Computed values

Ta2CN [Pmma] by DFT (LDA) => average DOS within approximately ±0.4 eV of the Fermi level 0.425 states/eV per atom
SnGe3 [P3m1] by DFT (r2SCAN) => average DOS within approximately ±0.4 eV of the Fermi level 0.095 states/eV per atom